Calculated properties

| Compound | Space group | System | Method | Remark | Result |
|---|---|---|---|---|---|
| monoclinic zirconia | P2₁/c, No. 14 | Ti_Zr-Vac_O associate, q = +2, 3-fold coordinated O site, host O–Zr bond lengths 2.05–2.16 Å | r²SCAN | - | Bader charge on a single Zr atom at 4.4 Å from the defect centre 2.66 e; Bader charge on a single O atom at 5.3 Å from the defect centre -1.34 e; Bader charge on a single Zr atom at 5.4 Å from the defect centre 2.67 e |
| substitutional Cu_Ni at the coincidence boundary between NiAl (110) and bcc Ta (110) | - | 1 solute per 0.70 nm², 2:3 surface unit cell match, twist angle 0°, Ta strain 0.1% and 0.1% | GGA-PBEsol | the same calculation in r2SCAN missed its lab check; an idealized interface, with no sites tried inside the Ta; the conductor would break within itself first | Rice-Wang change in cleavage work per impurity atom (negative when embrittling), impurity left on the NiAl side of the cleaved interface -0.28 eV |
| diffusion of the pair of substitutional Cu and a vacancy on Ni sites in bulk CsCl-type NiAl | - | - | RPBE | not checked against measurements | barrier to migration 2.41 eV |
| layer of atomic O on the N-terminated ε-TaN(10-11) surface | - | θ_O = 4.8 atoms/nm² | BEEF-vdW on rescaled rev-vdW-DF2 geometries | the same calculation in rev-vdW-DF2 missed its lab check on pure metals | E_ads per O atom vs. gas-phase H₂O − H₂, negative when exothermic -1.89 eV |
| tungsten mononitride | Pm3̄m, No. 221 | Taᵢ | PBEsol on r2SCAN geometries | not checked against measurements | solution energy of Ta relative to bulk Ta -0.97 eV |
| gaseous RhCl(PF3)2 | - | name: chlorobis(trifluorophosphine)rhodium | G0W0@ωB97X-D3(BJ)//ωB97X-D3(BJ) | not checked against measurements | negative of the energy of occupied level 7 relative to vacuum, counted from the highest, degenerate levels grouped 12.4 eV; negative of the energy of occupied level 8 relative to vacuum, counted from the highest, degenerate levels grouped 14.6 eV; negative of the energy of occupied level 9 relative to vacuum, counted from the highest, degenerate levels grouped 14.7 eV; negative of the energy of occupied level 10 relative to vacuum, counted from the highest, degenerate levels grouped 16.5 eV; negative of the energy of occupied level 11 relative to vacuum, counted from the highest, degenerate levels grouped 16.9 eV; negative of the energy of occupied level 12 relative to vacuum, counted from the highest, degenerate levels grouped 17.2 eV |
| bare silicon (100) with p(2×2) dimer buckling | - | one impact of a neutral 50 eV Ar atom, incident at 30° from the normal, on a line that passes 0.69 Å from Si at the top and 1.27 Å from Si 1.4 Å below the top, slab at 0 K | r2SCAN molecular dynamics | one trajectory, not a mean | max. Ar depth relative to the highest host atom (positive below, negative above) 3.26 Å; distance of closest approach between the projectile and any Si atom 1.41 Å; maximum recoil energy of any Si target atom 23.82 eV |
| zincblende gallium arsenide | F4̄3m, No. 216 | Os_Ga, charge 0, spin 1/2, about C3v symmetry, nucleus: As with 4 Ga at 2.45 Å, 6.12 Å from the atom with the most spin, mean of 3 alike | HSE | sensitive to the k-mesh; the isotropic part lacks core polarization; in a test radical the isotropic part was over 25% off the all-electron value | ⁷⁵As isotropic hfcc 51.6 MHz; ⁷⁵As anisotropic HFCC (A∥ − A_iso)/2 2.59 MHz |